* CsKAuP (space group P2₁/m), at 4 GPa: r²SCAN (remark: doubtful) mean electronic dielectric constant ε∞ 7.029, orientationally averaged refractive index in the long-wavelength limit 2.651
* KAuC₂ (space group P4₂/mmc): EV93 mean electronic dielectric constant ε∞ 3.845, orientationally averaged refractive index in the long-wavelength limit 1.961, birefringence n∥ − n⊥ relative to the optic axis -0.376